Ta3N5 glass, reaction Ta-N + CH3OH → Ta-OCH3 + H-N of one molecule with one Ta-N bond, product side, one reacting bond of 1.98 Å picked for a low-energy TS, attacked Ta centre bearing 5 N, departing N bearing 3 Ta at 95° and 159° to the reacting bond by r2SCAN+rVV10 (remark: a learned potential made the glass; the attacked bond doesn't fully break) -> r(Ta_attacked–N_leaving) 2.17 Å, distance between the attacked Ta and the O of the molecule 2.06 Å, O–H distance (O from the molecule, H the transferred atom) 3.62 Å, separation between the departing nitrogen and the hydrogen being transferred 1.04 Å